{"compound": "Hf2ZrMoC4", "space_group": "C2/m", "system": "(010) face, thickness t = 8.1 Å", "method": "PBE", "surface energy [J/m2]": 2.93}